DFT results

HSE06 hybrid DFT gives Au2AgZn (P4/mmm) a theoretical band gap Eg of 0.00 eV.

GGA-PBEsol predicts that antiperovskite InSc3N (+0.5% axial strain in the [001] direction) has a reflectance at 589 nm of 52.09 %, an index of refraction at 589 nm of 4.184, an optical constant k at λ = 589 nm of 2.839, an index of refraction at 193 nm of 1.164 and an optical constant k at λ = 193 nm of 1.986.

HSE06 hybrid DFT gives Cd2AgCu3Si2Se8 (C2, No. 5) a theoretical minimum direct band gap of 1.476 eV.

MACE-MPA-0+D3(BJ) (machine-learned potential) predicts that AlIn5As4Sb2 (Pmm2, No. 25) has a volume per atom of 29.6 Å³/atom.

GGA-PBEsol gives PdTiSi (P-62m, No. 189) a density of electronic states g(E) within roughly 0.2 eV on either side of the Fermi level of 0.556 states/eV per atom, a Voigt–Reuss–Hill shear modulus of 88.11 GPa, a Young's modulus E in the Hill approximation of 227.6 GPa, an energy difference ΔE with respect to the Pnma phase of 36.59 meV atom⁻¹, a Poisson's ratio (Hill) of 0.291 and a polycrystalline P-wave velocity of 6.555 km s⁻¹.

GGA-PBEsol gives Co2MnB4 (Immm, No. 71) a polycrystalline P-wave velocity of 8.794 km s⁻¹, a shear sound speed (polycrystalline) of 4.917 km s⁻¹ and a θD^el of 833.9 K.

PET-MAD-S 1.6+D3(BJ) (machine-learned potential) predicts that AgAuCl4 (C2/m) has an E_form of -0.51 eV per atom.

optB88-vdW+U predicts that HgSn2SeTe2 (I4/mmm, No. 139) (same cell size and shape as Pb2HgSeTe2) has a density of electronic states g(E) within roughly 0.2 eV on either side of the Fermi level of 0.243 states/eV per atom.